DFT results

compound	space group	case	theory	remark	result	expt.
palladosilicide (Pd2Si)	-	(10-10) facet, 11.2 Å film	DFT-PBEsol	-	surface energy γ 1.74 J/m^2	-
(0 0 1)-oriented ZrHf2C3 surface	Immm	19.5 Å film	DFT (r2SCAN)	-	WF 3.54 eV	-
(10-10)-oriented MoTiN2 surface	P-3m1	9.8 Å film	DFT-PBEsol	-	surface energy γ 2.23 J/m^2	-
Ni2SbTe2	P63/mmc	two-dimensional crystal, 2 layers	rev-vdW-DF2	-	avg. NN distance r_NN 2.576 Å; thickness d from the bottommost to the topmost atom 13.07 Å; mean layer spacing 7.928 Å	-
CrO3	Ama2	-	PBE+D3(BJ)	-	one-third of the trace of the high-frequency dielectric tensor 4.175; isotropically averaged refractive index n(λ → ∞) 2.043	CrO3 (Ama2): refractive index 1.634 (film, at 193 nm)
Zn2SiO4	I-42d	(110) surface, 5.0 Å film	DFT-PBE	-	ionization potential 7.64 eV	-
(11-20)-oriented Zn2SrAsSb surface	P3m1	8.7 Å film	DFT (r2SCAN)	-	ionization potential 3.99 eV	-
WTaS4	P-6m2	vanadium incorporated on the tantalum sublattice, 1 in 4	MACE-MPA-0 (machine-learned potential)	doubtful: it includes the strain energy of another functional's geometry	substitution energy 0.60 eV	-
rutile VO2	P42/mnm	(100) surface, 11.5 Å film	DFT-PBE	-	surface energy γ 0.45 J/m^2	-
AlIn2NP2	P3m1	neutral antisite phosphorus on the nitrogen sublattice, 24-atom cell, from the pure elements	DFT-PBEsol	-	E_form -0.79 eV	-
InAl2P3	Cm	Sn substituting for In, 1 in 6	DFT-PBE	-	unit-cell parameter a 6.923 Å; cell length b 12.02 Å; unit cell dimension c 6.509 Å; average bond length at the dopant site (4 nearest neighbors) 2.632 Å; per-atom volume change ΔV/V_0 0.331 %	-
theta-Al2O3	C2/m	-	DFT-PBE	-	closest atom–atom distance 1.778 Å	-
Mn2Cu2AsSb	P4mm	neutral copper-site vacancy, 24-atom cell	DFT (LDA)	not the ground state	average DOS within approximately ±0.4 eV of the Fermi level 0.645 states/eV per atom; electron spin polarization in an energy window around E_F -28.28 %; total spin magnetic moment of the cell 28 Bohr magnetons; largest on-site spin moment 3.458 Bohr magnetons	-
2H-WTe2	-	-	HSE06@PBE	doubtful: the step to a band edge, which was taken from another method's bands, may not hold here	theoretical E_g (direct) 1.442 eV	-
(11-20)-oriented Nb3TiC2N2 surface	P-6m2	4.6 Å film	DFT-PBE	-	theoretical bandgap energy 0.00 eV	-
GaAlP2	P3m1	neutral gallium-site vacancy (site 2 of 2), 32-atom cell, from the pure elements	MACE-MPA-0 (machine-learned potential)	-	E_form 3.12 eV	-
NbMoSe4	P-6m2	neutral Nb interstitial, 24-atom cell	r2SCAN+D3(BJ)	-	largest displacement of a host atom 0.186 Å	-
Ge2Si4C	Cm	gallium incorporated on the germanium sublattice (next to 2 Ge and 2 Si), 25% Ga	DFT (r2SCAN)	-	average DOS within approximately ±0.4 eV of the Fermi level 0.104 states/eV per atom	-
(1 1 1)-oriented antifluorite K2Se surface	-	4.3 Å film	PBE+D3	-	ionization potential 3.27 eV	-
Al6NbTi	Cmmm	vanadium incorporated on the niobium sublattice, 1 in 4	SevenNet-l3i5 (machine-learned potential)	-	substitution energy 0.65 eV	-
AlNbTiC	P-3m1	-	optB86b-vdW	-	average DOS within approximately ±0.4 eV of the Fermi level 0.359 states/eV per atom	-
Pb2SnSiGe4	Amm2	neutral silicon-site vacancy, 32-atom cell	DFT-PBE	-	average DOS within approximately ±0.4 eV of the Fermi level 0.378 states/eV per atom	-
(1 0 0)-oriented TiHfN surface	Cmmm	6.9 Å film	PET-MAD-S 1.6 (machine-learned potential)	-	surface energy γ 2.24 J/m^2	-
Zn4Mg4Te5Se3	Pm	-	GLLB-SC	-	reciprocal of the direction-averaged inverse hole effective mass 0.433 m₀	-
Si2GeN4	P21/m	-	revPBE+D3(BJ)	-	ΔE_mix vs. P63/m Si3N4 and P63/m Ge3N4 8.934 meV/atom	-
Ru4GeSi3	R3	-	hybrid DFT (HSE06)	-	theoretical largest energy gap near the Fermi level 0.839 eV; theoretical electronic gap between occupied and empty levels 0.839 eV	-
TiNbS4	P-6m2	neutral antisite niobium on the titanium sublattice, 24-atom cell	r2SCAN+D3(BJ)	doubtful: the cells may differ in a second way, such as a distortion that only some of them made, so their differences needn't come from the stated change	average DOS within approximately ±0.4 eV of the Fermi level 0.590 states/eV per atom	-
ZrHfPbSrO6	R3m	-	DFT-PBE	-	D_calc 7.505 g/cm3; avg. NN distance r_NN 2.155 Å; unit-cell parameter a 5.888 Å; unit cell dimension c 14.61 Å; mean Pb–neighbor distance (3 nearest neighbors) 2.503 Å	-
WGeSi	I4mm	manganese incorporated on the tungsten sublattice, 1 in 9	DFT-PBE	-	substitution energy 0.44 eV	-
(1 0 0)-oriented AgLi3Cl3Br surface	I4mm	7.8 Å film	DFT-PBEsol	-	ionization potential 5.95 eV	-
ZnSnCTe	R3m	-	MACE-MPA-0 (machine-learned potential)	-	formation energy from the elements 0.44 eV/atom	-
zinc-blende GaP	F-43m	(110) surface, 5.8 Å film	HSE06@PBE	-	E_vac − E_CBM 4.82 eV	electron affinity 3.45 eV (single crystal, (110) face, cleaved surface, approximate preliminary value, photoemission)